Calculated properties

| Formula | Case | Theory | Remark | Result |
|---|---|---|---|---|
| H–Si(100)(2×1) with one Si–H bond per dimer atom | band of the antisymmetric C-H stretch of CH3 bonded to Al (4 modes per cell) at the reacting site after the step Si-H* + AlMe3 → Si-AlMe2* + CH4, cell area 1.2 nm² | r2SCAN+rVV10 | not checked against measurements; this method's intensities are noisy on Si and Ge, and weak ones by twofold or more; the product may have lower forms | infrared intensity (per cell, field normal to the surface) 19 km/mol |
| α-cristobalite SiO2(101) with 4.9 single silanols per nm² | band of the O-H stretch of OH bonded to Hf and Si (one mode per cell) at the reacting site after the step O-HfCl3* + H2O → O-HfCl2(OH)* + HCl (earlier: HfCl4 binds at O-H and loses Cl as HCl), 1.6 nm² cell | rev-vdW-DF2 | not checked against measurements; the product may have lower forms | infrared intensity (per cell, field normal to the surface) 6.3 km/mol |
| β-Si$_{3}$N$_{4}$(0001) with surface densities of 6.0 nm⁻² for NH$_{2}$ and 6.0 nm⁻² for NH | band of the symmetric N-H stretch of weakly hydrogen-bonded NH2 bonded to Hf and Si (one mode per cell) at the reacting site after the step N-H* + Hf(OMe)4 → N-Hf(OMe)3* + MeOH, cell area 1.5 nm² | PBEsol | not checked against measurements; the product may have lower forms; rough, from few k-points | infrared intensity (per cell, summed over both in-plane directions) 200 km/mol |